Simulation summary

With r2SCAN, we obtain for ScCoAl [P-62m, no. 189] an interband ε2 (0.5 eV) of 82, an interband ε2 (0.75 eV) of 73, an interband ε2 (1 eV) of 38, an interband ε2 (1.25 eV) of 30, an interband ε2 (1.5 eV) of 27 and an interband ε2 (2 eV) of 24.
Calculations on Ra<sub>2</sub>Sn [Fm-3m, no. 225] with r2SCAN yield a formation energy of -0.59 eV per atom.
Calculations on Sr<sub>4</sub>N<sub>2</sub>HI [R-3m, no. 166] with HSE06 yield a calculated least direct gap of 2.88 eV, a calculated band gap with spin-orbit coupling of 2.86 eV and a calculated least direct gap with spin-orbit coupling of 2.86 eV.
With r2SCAN, we obtain for BaRh<sub>2</sub>Sb<sub>2</sub> [P4/nmm, no. 129] a resistivity times mean free path along worst axis of 56.9 ×10⁻¹⁶ Ω m².
With r2SCAN, we obtain for Hf<sub>2</sub>Zn<sub>3</sub>Al [Pmm2, no. 25] a formation energy of -0.36 eV per atom.
Calculations on C<sub>11</sub>H<sub>11</sub>BrN<sub>2</sub>O<sub>2</sub>S [P-1, no. 2] with r²SCAN+rVV10 yield an elastic constant (C44) of 6.4 GPa, an elastic constant (C55) of 4.6 GPa, an elastic constant (C66) of 10.8 GPa, an elastic constant (C14) of -0.8 GPa, an elastic constant (C15) of 0.3 GPa and an elastic constant (C16) of -7.6 GPa.
Calculations on Li<sub>2</sub>CaSnS<sub>4</sub> [I-42m, no. 121] with r2SCAN yield a calculated least direct gap with spin-orbit coupling of 2.98 eV.
With r²SCAN+U+rVV10, we obtain for CsSrMn<sub>2</sub>Br<sub>8</sub> [P-3, no. 147] a plasma frequency of 0.71 eV, a rms Fermi velocity of 0.89 ×10⁵ m/s, a resistivity times mean free path of 95.9 ×10⁻¹⁶ Ω m², a lowest plasma frequency of 0.47 eV, a highest plasma frequency of 0.80 eV and a resistivity times mean free path along best axis of 75.3 ×10⁻¹⁶ Ω m².
With r2SCAN, we obtain for Fr<sub>2</sub>SbF<sub>8</sub> [C2/m, no. 12] a net magnetic moment of 0.09 μB per atom.
Calculations on Cs<sub>2</sub>AgBr<sub>7</sub> [I4/mmm, no. 139] with r²SCAN+rVV10 yield an energy above hull of 60 meV/atom, a cohesive energy of 2.45 eV/atom and a density of 4.51 g/cm³.
With r2SCAN, we obtain for CaNi<sub>2</sub>Al<sub>8</sub> [Pbam, no. 55] a formation energy of -0.41 eV per atom.
With r2SCAN, we obtain for Cu<sub>5</sub>Ge<sub>2</sub>Se<sub>7</sub> [C2, no. 5] a formation energy of -0.31 eV per atom.
With r2SCAN, we obtain for Cu<sub>6</sub>GaSn [Pmm2, no. 25] an electrons per atom (filled shells, Sn 5s) of 1.5, a band centre from the Fermi level (filled shells, Sn 5s) of -8.24 eV, an electrons per atom (filled shells, Sn 5p) of 3.4 and a band centre from the Fermi level (filled shells, Sn 5p) of -4.15 eV.
With r2SCAN, we obtain for ordered Hf<sub>0.5</sub>Zr<sub>0.5</sub>Pt<sub>3</sub> [P6<sub>3</sub>/mmc, no. 194] an interband ε2 (3 eV) of 28 and an interband ε2 (5 eV) of 12.
Calculations on ordered Mg<sub>2</sub>PdIn<sub>0.5</sub>Al<sub>0.5</sub> [P-6m2, no. 187] with r2SCAN yield a quadrupole coupling size (Al) of 16.0 MHz and a highest NQR line (Al) of 4.80 MHz.
Calculations on Sr2ZnZrSe5 [Cmc21] with r²SCAN+rVV10 yield a mean electron effective mass of 0.53 electron masses.